{"compound": "hexagonal AlPt5", "space_group": "P-62m", "system": "(10-10)-oriented surface, 12.4 Å thick film", "method": "DFT-HSE06", "remark": "doubtful: it includes the strain energy of another functional's geometry", "surface formation energy [J m-2]": 1.94}
{"compound": "monoclinic Al3N8Sc5", "space_group": "P2/m", "system": "carbon-for-nitrogen substitution (CN) (site 2 of 4), 1 out of 16", "method": "SOGGA", "theoretical energy gap between occupied and unoccupied states [eV]": 0.000}